wurtzite AlN (P63mc), Ca on Al's site next to interstitial H, in its lowest form at each charge; DFT-r2SCAN (remark: not checked against measurements); Ω_rel for q = +1 with E_F at the valence-band maximum: 14.1 Å^3; relaxation volume of the defect with charge +1, electron chemical potential at the CBM: 20.8 Å^3; change in formation energy per unit tensile biaxial strain in the (001) plane for charge state +1 with the Fermi level at the valence band maximum: -206 meV/%; strain sensitivity of the defect formation energy under [100] uniaxial tensile stress, signed minimum over orientations (q = +1, Fermi level at VBM): -74 meV/%; upper limit over orientations of the formation energy vs. tensile strain slope, uniaxial stress along [100], charge +1, Fermi energy at the valence band edge: -73 meV/%
TiSi2 (Fddd), randomly placed Mg atoms on Ti sites, 11.9 per 100 lattice sites, or 36% of the Ti sites; DFT-PBEsol; g(E_F), electronic density of states per atom at the Fermi level: 0.41 states/(eV atom)